{"formula": "free-standing wurtzite (P6_3mc) ZnO(101̄0) slab with 6 cation layers", "case": "2×1 lateral supercell (A = 34 Å²), top and bottom surfaces each carrying 2 HF", "xc": "r2SCAN+rVV10", "remark": "not checked against measurements", "surface stress along the cell's 6.46 Å edge (positive if tensile) [N/m]": 0.34, "surface stress perpendicular to the cell's 6.46 Å edge (positive if tensile) [N/m]": 1.21, "magnitude of the shear surface stress along the cell's 6.46 Å edge [N/m]": 0.00}